Calculated properties

[DFT (r2SCAN)] PaRuSiP7 [P-3]: mean atomic volume = 18.1 Å^3/atom